Formula & Space group & Theory & Clamped-ion permittivity ε$_∞$ computed with the r2SCAN functional \\
\hline
orthorhombic lanthanum hafnium selenide (La$_2$HfSe$_5$) & Pnma & DFT-r2SCAN & 9.32 \\